Simulation summary

Within vdW-DF-cx, ZnRh2Mo (P4/mmm) (remark: without LO-TO splitting) is found to have an ω_max(Γ) of 253 cm-1.
CuMoZrHf (P4mm) was studied in DFT-PBEsol (remark: without LO-TO splitting), where its ω_max(Γ) equals 217 cm-1.
SrLaNi2N2 (P-4m2) was studied in PET-OMat-S (machine-learned potential) (remark: without LO-TO splitting), where its ω_max(Γ) equals 689 cm-1.
Within SevenNet-l3i5 (machine-learned potential), Ta2IrAl3 (P63/mmc) (remark: without LO-TO splitting) is found to have an ω_max(Γ) of 596 cm-1.
Within DFT-HSE06, BiZnTi (I4/mmm) (shear strain of +3.6% between the [110] and [001] directions) (remark: without LO-TO splitting) is found to have an ω_max(Γ) of 275 cm-1.
Ga4Al3PAs6 (R3m) (-3% uniaxial strain along [0001]) was studied in SevenNet-0 (machine-learned potential) (remark: without LO-TO splitting), where its ω_max(Γ) equals 359 cm-1.
SrLi4Sb2 (R-3m) was studied in DFT-r2SCAN (remark: without LO-TO splitting), where its ω_max(Γ) equals 386 cm-1.
Cu2LaSrP2 (P-3m1) was studied in DFT-PBEsol (remark: without LO-TO splitting), where its ω_max(Γ) equals 303 cm-1.
Nb4Mo3Pt (Pmmm) (+4.5% biaxial strain in the (001) plane) was studied in HSEsol (remark: without LO-TO splitting), where its ω_max(Γ) equals 262 cm-1.
Within DFT-PBEsol, LiCdBiF6 (P3) (remark: without LO-TO splitting) is found to have an ω_max(Γ) of 415 cm-1.
Within DFT-PBEsol, AgPN2 (I-42d) (remark: without LO-TO splitting) is found to have an ω_max(Γ) of 1062 cm-1.
Ba2NaKBr6 (R3) (biaxial ε∥ = -0.75%, (0001) plane) was studied in DFT-PBEsol (remark: without LO-TO splitting), where its ω_max(Γ) equals 137 cm-1.